Simulation summary

We ran RPBE//rev-vdW-DF2 on the dissociation of Si(CH₃)₂(OC(CH₃)(CHC(CH₃)(O)))* into acac* and Si(CH₃)₂* on the Ru(0001) surface (acac: acetylacetonate) (remark: not checked against measurements) and found that its ΔE_rxn (species adsorbed separately) is -0.13 eV.
We ran rev-vdW-DF2 on Al(CH₃)₃F(a) → Al(CH₃)₃(a) + F(a) on the Mo(111) facet (remark: this method puts whole depositions too far uphill) and found that its ΔE_rxn (species adsorbed separately) is -1.16 eV.